Simulation summary

Q: What does GGA-PBEsol give for Ga3AlP3As (Cm) (+1.5% biaxial strain in the (010) plane)?
A: The hole mass (harmonic mean over directions) is 0.187 m_e, the energy relative to the unstrained cell is 4.797 meV/atom and the mean in-plane stress, positive in tension is 2.540 GPa.